Computed values

Formula  Symmetry  System  Functional  Remark  Ti-rich activation energy for diffusion via equilibrium vacancies [eV]  Al-rich activation energy for diffusion via equilibrium vacancies [eV]
Al3Ti  I4/mmm  scandium diffusing by the vacancy mechanism, at an Al lattice site with a paired Al vacancy, rich limits bounded by the pure elements or by spontaneously forming vacancies, no competing compounds included  optB86b-vdW on r²SCAN geometries  the same calculation in r2SCAN missed its lab check; an upper bound; diffusion in real samples may be far faster  2.81  3.34